Calculated properties

We ran r2SCAN+U and HSE06 on triclinic GeVO(PO₄) in P-1 and found that its ν of the strongest IR band is 1084 cm-1, its intensity of the strongest infrared line is 1374 km/mol, its infrared intensity sum is 8043 km/mol and its frequency of the highest polar LO mode is 1189 cm-1.

We ran r2SCAN on La3Al5O12 in Ia-3d and found that its ν of the strongest IR band is 411 cm-1, its intensity of the strongest infrared line is 3178 km/mol, its infrared intensity sum is 16025 km/mol and its frequency of the highest polar LO mode is 798 cm-1.

We ran r2SCAN+U and HSE06 on orthorhombic ZnGaCrO₄ in Imma and found that its ν of the strongest IR band is 480 cm-1, its intensity of the strongest infrared line is 743 km/mol, its infrared intensity sum is 4337 km/mol and its frequency of the highest polar LO mode is 708 cm-1.

When monoclinic C₄H₈BNaO₄ in C2/c is calculated with r2SCAN+rVV10 and r2SCAN, the ν of the strongest IR band is 1077 cm-1, the intensity of the strongest infrared line is 1033 km/mol, the infrared intensity sum is 3816 km/mol and the frequency of the highest polar LO mode is 3077 cm-1.

When SnSbAsSe in R3m is calculated with r2SCAN+rVV10 and r2SCAN, the ν of the strongest IR band is 155 cm-1, the intensity of the strongest infrared line is 239 km/mol, the infrared intensity sum is 303 km/mol and the frequency of the highest polar LO mode is 255 cm-1.

We ran r2SCAN+rVV10 and PBEsol on orthorhombic BaGdCuSe₃ in Cmcm and found that its ν of the strongest IR band is 135 cm-1, its intensity of the strongest infrared line is 381 km/mol, its infrared intensity sum is 1140 km/mol and its frequency of the highest polar LO mode is 212 cm-1.

When hexagonal trithallium phosphate (Tl₃PO₄) in P6₃ is calculated with r2SCAN, the ν of the strongest IR band is 983 cm-1, the intensity of the strongest infrared line is 2204 km/mol, the infrared intensity sum is 5382 km/mol and the frequency of the highest polar LO mode is 1027 cm-1.

When tetragonal Sr₃CoON₂ in P4/mmm is calculated with r2SCAN and HSE06, the ν of the strongest IR band is 177 cm-1, the intensity of the strongest infrared line is 1245 km/mol, the infrared intensity sum is 4889 km/mol and the frequency of the highest polar LO mode is 802 cm-1.

We ran r2SCAN on monoclinic AgGeTaO₅ in C2/c and found that its ν of the strongest IR band is 509 cm-1, its intensity of the strongest infrared line is 1509 km/mol, its infrared intensity sum is 9823 km/mol and its frequency of the highest polar LO mode is 876 cm-1.

When Ba4Ta2WO12 in R3m is calculated with r2SCAN, the ν of the strongest IR band is 125 cm-1, the intensity of the strongest infrared line is 4377 km/mol, the infrared intensity sum is 21788 km/mol and the frequency of the highest polar LO mode is 885 cm-1.

When tetragonal MgZn₃Se₄ in I-42m is calculated with r2SCAN, the ν of the strongest IR band is 199 cm-1, the intensity of the strongest infrared line is 617 km/mol, the infrared intensity sum is 1617 km/mol and the frequency of the highest polar LO mode is 315 cm-1.

When monoclinic Zn₂GeF₈ in C2/m is calculated with r2SCAN, the ν of the strongest IR band is 593 cm-1, the intensity of the strongest infrared line is 485 km/mol, the infrared intensity sum is 2707 km/mol and the frequency of the highest polar LO mode is 677 cm-1.

When monoclinic molybdic anhydride (MoO₃) in Pc is calculated with r2SCAN, the ν of the strongest IR band is 684 cm-1, the intensity of the strongest infrared line is 2445 km/mol, the infrared intensity sum is 7795 km/mol and the frequency of the highest polar LO mode is 1025 cm-1.

We ran r2SCAN+U and HSE06 on trigonal CaCo₂F₆ in P-31m and found that its ν of the strongest IR band is 368 cm-1, its intensity of the strongest infrared line is 1173 km/mol, its infrared intensity sum is 2120 km/mol and its frequency of the highest polar LO mode is 514 cm-1.

When orthorhombic AgCrHfSe₄ in Imma is calculated with r2SCAN and PBEsol+U, the ν of the strongest IR band is 117 cm-1, the intensity of the strongest infrared line is 511 km/mol, the infrared intensity sum is 1847 km/mol and the frequency of the highest polar LO mode is 265 cm-1.

We ran r2SCAN on monoclinic dipotassium ditungstate (K₂W₂O₇) in P2₁/c and found that its ν of the strongest IR band is 714 cm-1, its intensity of the strongest infrared line is 3436 km/mol, its infrared intensity sum is 12602 km/mol and its frequency of the highest polar LO mode is 927 cm-1.

When CaAl2Se4 in Cccm is calculated with r2SCAN+rVV10 and r2SCAN, the ν of the strongest IR band is 325 cm-1, the intensity of the strongest infrared line is 653 km/mol, the infrared intensity sum is 2470 km/mol and the frequency of the highest polar LO mode is 418 cm-1.

We ran r2SCAN on monoclinic lanthanum calcium borate (CaLa₂B₁₀O₁₉) in C2 and found that its ν of the strongest IR band is 1406 cm-1, its intensity of the strongest infrared line is 3900 km/mol, its infrared intensity sum is 31338 km/mol and its frequency of the highest polar LO mode is 1520 cm-1.

When monoclinic Cu₂MgSiSeS₃ in Cm is calculated with r2SCAN, the ν of the strongest IR band is 494 cm-1, the intensity of the strongest infrared line is 646 km/mol, the infrared intensity sum is 2452 km/mol and the frequency of the highest polar LO mode is 527 cm-1.

When NaMn(SCN)3·3H2O in P-3 is calculated with r2SCAN+rVV10 and HSE06, the ν of the strongest IR band is 2103 cm-1, the intensity of the strongest infrared line is 4371 km/mol, the infrared intensity sum is 12863 km/mol and the frequency of the highest polar LO mode is 3707 cm-1.

When triclinic NaSrP₃O₉ in P-1 is calculated with r2SCAN, the ν of the strongest IR band is 877 cm-1, the intensity of the strongest infrared line is 1548 km/mol, the infrared intensity sum is 8780 km/mol and the frequency of the highest polar LO mode is 1334 cm-1.

We ran r2SCAN on La3WO6(BO3) in P63 and found that its ν of the strongest IR band is 1286 cm-1, its intensity of the strongest infrared line is 2476 km/mol, its infrared intensity sum is 13930 km/mol and its frequency of the highest polar LO mode is 1321 cm-1.

When monoclinic La₂O(CN₂)₂ in C2/c is calculated with r2SCAN, the ν of the strongest IR band is 2031 cm-1, the intensity of the strongest infrared line is 4424 km/mol, the infrared intensity sum is 9922 km/mol and the frequency of the highest polar LO mode is 2120 cm-1.

When thortveitite-type YPS is calculated with r2SCAN, the ν of the strongest IR band is 909 cm-1, the intensity of the strongest infrared line is 2088 km/mol, the infrared intensity sum is 9431 km/mol and the frequency of the highest polar LO mode is 1146 cm-1.

We ran r2SCAN on rhombohedral LuSF in R-3m and found that its ν of the strongest IR band is 187 cm-1, its intensity of the strongest infrared line is 654 km/mol, its infrared intensity sum is 1104 km/mol and its frequency of the highest polar LO mode is 355 cm-1.

We ran r2SCAN on LiAg3O2 in Ibam and found that its ν of the strongest IR band is 430 cm-1, its intensity of the strongest infrared line is 724 km/mol, its infrared intensity sum is 2164 km/mol and its frequency of the highest polar LO mode is 533 cm-1.

When AlWO4 in C2/m is calculated with r2SCAN+U, the ν of the strongest IR band is 259 cm-1, the intensity of the strongest infrared line is 1457 km/mol, the infrared intensity sum is 7198 km/mol and the frequency of the highest polar LO mode is 900 cm-1.

We ran r2SCAN on monoclinic Ca₂InNbO₆ in P2₁/c and found that its ν of the strongest IR band is 354 cm-1, its intensity of the strongest infrared line is 1187 km/mol, its infrared intensity sum is 11327 km/mol and its frequency of the highest polar LO mode is 736 cm-1.

When A-site-ordered perovskite DyCu₃Fe₄O₁₂ is calculated with r2SCAN+U and PBEsol+U, the ν of the strongest IR band is 499 cm-1, the intensity of the strongest infrared line is 11675 km/mol, the infrared intensity sum is 19374 km/mol and the frequency of the highest polar LO mode is 612 cm-1.

When orthorhombic Ba₅Te₄Se in Immm is calculated with r2SCAN+rVV10 and r2SCAN, the ν of the strongest IR band is 100 cm-1, the intensity of the strongest infrared line is 454 km/mol, the infrared intensity sum is 1512 km/mol and the frequency of the highest polar LO mode is 150 cm-1.

We ran r2SCAN+U and HSE06 on rhombohedral CuCoO₃ in R-3 and found that its ν of the strongest IR band is 560 cm-1, its intensity of the strongest infrared line is 495 km/mol, its infrared intensity sum is 1698 km/mol and its frequency of the highest polar LO mode is 622 cm-1.

We ran r2SCAN and HSE06 on monoclinic barium hexahydroxocuprate(II) (Ba₂Cu(OH)₆) in P2₁/c and found that its ν of the strongest IR band is 3463 cm-1, its intensity of the strongest infrared line is 2107 km/mol, its infrared intensity sum is 8929 km/mol and its frequency of the highest polar LO mode is 3714 cm-1.